Calculated properties

Compound; Space group; Case; Functional; Remark; Result
amorphous In-Ga-Zn oxide (In:Ga:Zn = 1:4:1); -; O atom (bonded to 2 In, 1 Ga and 1 Zn at 1.94 to 2.16 Å), defect-free, quenched sample 4; r2SCAN with semicore states; "such values missed their lab check; a learned potential made the glass"; ¹⁷O quadrupole coupling constant (C_Q) 2.00 MHz
cubic Cu (copper); Fm-3m; free-standing 1.07 nm thick (100) film, 6 atomic planes, ordered array of 7.8 Cl adatoms per nm² on the upper surface; r²SCAN; this method missed its lab check on elements' work functions; WF (avg. of top and bottom faces) 4.93 eV